Calculated properties

α-cristobalite SiO2(101) terminated by 4.9 non-geminal single silanol groups per nm², reaction O-Hf(NEtMe)3* → O-Hf(NEtMe)(NMeCHMe)* + HNEtMe (hydrogen transfer between ligands; following O-H* + Hf(NEtMe)4 → O-Hf(NEtMe)3* + HNEtMe; the grafted Hf is bonded to one O and one OH of the surface), A = 1.63 nm² per surface cell; HSE06-D3(BJ)//r2SCAN+rVV10 (remark: not checked against measurements); activation barrier: 1.45 eV